DFT results

1. zinc blende ZnS, vacancy on the S sublattice (VS), net magnetization 0 μB (q = 0), 1 μB (q = -1): HISS (remark: this method missed its lab check) charge-state transition level (0/-) referenced to the VBM 3.51 eV, charge-state transition level (0/-) under the CBM 0.41 eV
2. silicon carbodiimide nitride (space group Aea2), substitutional W impurity at the C site (WC): DFT-HSE06 (remark: spin-orbit coupling matters here, and is left out; less sure for a partly filled d or f shell; the carriers may be the host's own; a charge may not be stable; the host's gap may be too narrow) charge-state transition level (2-/3-) referenced to the VBM 5.07 eV, charge-state transition level (2-/3-) under the CBM 0.71 eV
3. cubic perovskite strontium titanate, substitutional Mo impurity at the Sr site (MoSr): DD-RSH-CAM (remark: a less sure level; less sure for a partly filled d or f shell) charge-state transition level (2+/+) referenced to the VBM 3.03 eV, charge-state transition level (2+/+) under the CBM 1.23 eV
4. rhombohedral perovskite lanthanum aluminate, complex formed by a substitutional Hf impurity at the Al site and a vacancy on the O sublattice (HfAl–VO), lowest-energy configuration for each charge state: DD-r²SCAN (remark: not checked against measurements) charge-state transition level (0/-) referenced to the VBM 5.67 eV